{"compound": "CdZnAs4", "space_group": "P21/c", "system": "(100) surface", "method": "r2SCAN", "surface energy [J/m2]": 0.4}
{"compound": "Ga13Al14Ge2As27(12-32) surface", "space_group": "R3, No. 146", "method": "r2SCAN", "surface energy [J/m2]": 1.0}
{"compound": "Sc6V7W2N5(0 0 1) surface", "space_group": "P4/nmm, No. 129", "method": "r2SCAN", "surface energy [J/m2]": 1.1}
{"compound": "Nb5Ge3C(10-11) surface", "space_group": "P6_3/mcm, No. 193", "method": "r2SCAN+rVV10", "surface energy [J/m2]": 2.4}
{"compound": "Sc4Nb4F27(0 0 1) surface", "space_group": "P-1, No. 2", "method": "r2SCAN", "surface energy [J/m2]": 0.5}
{"compound": "CuZnTeI", "space_group": "R3m", "system": "(11-26) surface", "method": "r2SCAN+rVV10", "remark": "perhaps lowered by a distortion", "surface energy [J/m2]": 0.4}
{"compound": "hexagonal WSi2", "space_group": "P6222", "system": "(10-12) surface", "method": "r2SCAN+rVV10", "surface energy [J/m2]": 2.3}
{"compound": "FeCoP(0 0 1) surface", "space_group": "Pnma, No. 62", "method": "r2SCAN", "surface energy [J/m2]": 2.0}
{"compound": "Ta3NbW2Re4(1 0 2) surface", "space_group": "I4/mmm, No. 139", "method": "r2SCAN", "surface energy [J/m2]": 3.6}
{"compound": "Ba3La2GeS4(4 0 -1) surface", "space_group": "Cm, No. 8", "method": "r2SCAN", "surface energy [J/m2]": 0.4}
{"compound": "NbMoN3", "space_group": "Cmcm", "system": "(112) surface", "method": "PBEsol", "surface energy [J/m2]": 1.2}
{"compound": "Rb22Zn5As10O(0 0 1) surface", "space_group": "P-1, No. 2", "system": "alternate slab termination", "method": "r2SCAN+rVV10", "remark": "perhaps lowered by a distortion", "surface energy [J/m2]": 0.2}
{"compound": "NH4Mo6S12·3NH3(0 1 0) surface", "space_group": "Pc, No. 7", "method": "r2SCAN+rVV10", "remark": "perhaps lowered by a distortion", "surface energy [J/m2]": 0.2}
{"compound": "Ir4Si3As2Te3(1 1 1) surface", "space_group": "C2, No. 5", "method": "r2SCAN+rVV10", "remark": "may be polar", "surface energy [J/m2]": 1.4}
{"compound": "LaTi3TaN5(0 0 1) surface", "space_group": "Pmmn, No. 59", "method": "r2SCAN", "surface energy [J/m2]": 1.1}
{"compound": "Pb2HfO6", "space_group": "P2/c", "system": "(010) surface", "method": "r2SCAN", "surface energy [J/m2]": 1.0}
{"compound": "SnGe4Si5(2 1 1) surface", "space_group": "I-4, No. 82", "method": "r2SCAN", "remark": "may be polar", "surface energy [J/m2]": 1.3}
{"compound": "Zn2Sn2Sb3As(0 0 1) surface", "space_group": "C2, No. 5", "method": "r2SCAN+rVV10", "remark": "may be polar", "surface energy [J/m2]": 0.7}
{"compound": "Ta3NbSi2(1 3 1) surface", "space_group": "Cmmm, No. 65", "method": "r2SCAN", "surface energy [J/m2]": 2.7}
{"compound": "PtSiS(1 0 0) surface", "space_group": "P2_13, No. 198", "method": "r2SCAN+rVV10", "surface energy [J/m2]": 1.5}
{"compound": "Ba2As7Br(0 0 1) surface", "space_group": "P2_1/m, No. 11", "method": "r2SCAN", "surface energy [J/m2]": 0.2}
{"compound": "Li2SrBr4", "space_group": "Imma", "system": "(100) surface", "method": "r2SCAN", "surface energy [J/m2]": 0.2}
{"compound": "CoGa2Al(0 1 0) surface", "space_group": "Cmcm, No. 63", "method": "r2SCAN", "surface energy [J/m2]": 1.3}
{"compound": "Sc2Co3Ge(20-23) surface", "space_group": "P6_3/mmc, No. 194", "method": "r2SCAN", "surface energy [J/m2]": 1.9}